Calculated properties

Ni5Pt4 (space group I4/mmm, no. 139), biaxially strained by -0.8% in the (001) plane
functional: BEEF-vdW
total magnetic moment per atom: 0.5 μB/atom

SnBrI (space group Pnma, no. 62)
functional: r²SCAN+rVV10
a-axis lattice constant: 8.861 angstrom
b: 4.368 angstrom
c-axis length: 10.61 angstrom
volumetric mass density: 5.264 g cm⁻³
nearest-neighbor distance averaged over all atoms: 2.868 angstrom
smallest first-neighbour distance of iodine: 3.071 angstrom

Hg3SnSe2Br6 (space group C2/m)
functional: MS1
remark: doubtful: it includes the strain energy of another functional's geometry
E_f: -0.5 eV atom⁻¹

NaInS (space group R-3m, no. 166)
functional: PET-OMat-S (machine-learned potential)
cell volume per atom: 30 Å³ per atom

InCuCo (space group I4mm, no. 107), at 8 GPa
functional: DFT-PBEsol
mean density of states in a window of roughly ±0.2 eV centred on EF: 0.619 states/eV per atom
Fermi velocity averaged over the Fermi surface: 3.145 10⁵ m/s

CuCs2AsCl6 (space group Fm-3m, no. 225)
functional: DFT-PBEsol
Debye temperature from elastic constants: 213.0 K

Ti5Zr2C3N4 (space group R3m, no. 160), +2.4% biaxial strain in (0001), no Poisson relaxation
functional: TASK
mean density of states in a window of roughly ±0.4 eV centred on EF: 0.311 states/eV per atom

Ti2TaHfO8 (space group C2/m, no. 12), biaxially strained by +3% in the (001) plane
functional: hybrid DFT (HSE06)
total magnetic moment per atom: 0.1 μB/atom

C3H5NTe2 (space group P-1, no. 2), in the unit cell of C3H5NSe2
functional: rVV10
remark: without LO-TO splitting
highest Γ-point phonon frequency: 3065 cm^-1

SnAu2SrSe4 (space group I222, no. 23), at 4 GPa
functional: DFT (r2SCAN)
cell volume per atom: 26 Å³ per atom

PbH4 (space group C2/c, no. 15), at 2 GPa
functional: GW (G0W0@HSE06)
calculated band gap Eg: 5.6 eV

IrCu4Al5 (space group C2/m)
functional: DFT (r2SCAN)
volumetric mass density: 6.891 g cm⁻³
nearest-neighbor distance averaged over all atoms: 2.459 angstrom
a-axis lattice constant: 12.12 angstrom
b: 4.047 angstrom
c-axis length: 6.819 angstrom
β (conventional cell): 123.1 degrees